orthorhombic BaYAgSSe₂ (Cmcm) by DFT (r2SCAN) → effective mass of electrons 0.60 m₀
monoclinic Sr₂Mg₂Zn₃AuGa₄ (Cm) by DFT (r2SCAN) → calculated density 5.963 g/cm³, average nearest-neighbor distance 2.718 angstrom, unit-cell parameter a 16.75 angstrom, b 4.382 angstrom, c-axis lattice parameter 7.635 angstrom, conventional unit-cell parameter β 117.1 deg
cubic TaMoNiAl (F-43m) by EAM (force field) → atomic volume 15.7 Å³ per atom
PtNiAgAl3 (P3m1), (11-20) surface, 8.6 Å film by DFT (LDA) → calculated band gap 0.00 eV
rhombohedral CsLaTe₂ (R-3m), S replacing Te, 1 of 14 replaced by DFT (r2SCAN) → unit-cell parameter a 4.738 angstrom, c-axis lattice parameter 26.65 angstrom, ⟨dNN⟩ (dopant site, 3-fold coordination) 2.921 angstrom, relative change in volume per atom -1.711 %
trigonal Fe₅Co(11-20) slab (P-3m1), d_slab = 5.9 Å by DFT (r2SCAN) → vacuum work function 4.91 eV
rhombohedral CaIrGaAl (R3m) by DFT (PBEsol) → lowest optical phonon frequency at Γ (imaginary shown as negative) 123.7 1/cm
orthorhombic Hf₂ZrRu₃Ge₂Si (Amm2) by DFT (r2SCAN) → ΔEf -0.91 eV atom⁻¹
monoclinic In₂AlBSb₄(0 1 0) slab (Cm), d_slab = 10.7 Å by DFT (PBEsol) → specific surface energy 0.35 J/m²
Pt2Pd2Ni5 (C2/m) by DFT (r2SCAN) → minimum interatomic distance 2.510 angstrom
orthorhombic ScPdSi(0 0 1) slab (Pnma), d_slab = 14.9 Å by DFT (r2SCAN) → specific surface energy 1.88 J/m²
tetragonal TaV₂Ge₂ (P4/mbm) by DFT (PBEsol) → ΔEf -0.31 eV atom⁻¹